First-principles data

vdW-DF2 predicts that the (100) surface of orthorhombic C₂MoTa (space group Imm2) (film thickness 5.9 Å) (remark: doubtful: it includes the strain energy of another functional's geometry) has a surface energy of 2.58 J/m2.

r2SCAN predicts that the (0001) surface of Ti2O3 (space group R-3c) (6.9 Å film) has a surface energy of 1.84 J/m2.